Simulation summary

compound  system  method  remark  integrated s spin density within the atom's PAW sphere [electrons]  p-projected spin density integrated over the atomic PAW sphere [electrons]
melt-quenched amorphous InGaZnO₄ (quench rate 270 K/ps)  O atom (neighbours In at 2.12 Å (which has 4 O), In at 2.18 Å (5 O), In at 2.27 Å (5 O); 2.49 Å from the defect) with the most spin in its sphere at an O vacancy (charge +1; the missing O was bonded to 3 In and 1 Ga; nearest metals In at 1.5 Å, In at 2.1 Å, In at 2.4 Å, Ga at 2.8 Å and In at 3.6 Å)  LAK on r2SCAN geometries  a learned potential made the glass; this form is never the stable one in HSE06  0.011  0.150